DFT results

DFT (r2SCAN) run on Fe2ScIrO6 (space group P-3m1) finished: magnetisation with spins free to turn = 0.00 T, net moment per magnetic atom with spins free to turn = 0.00 μB
r²SCAN+U run on Sr3Ti2ReO9 (space group P-3m1) finished: magnetisation with spins free to turn = 0.00 T, net moment per magnetic atom with spins free to turn = 0.00 μB